Task: estimate the DFT (r2SCAN) result for K2TaRuO6 in Fm-3m (remark: not the ground state).
Answer: net spin moment 0.29 μB/atom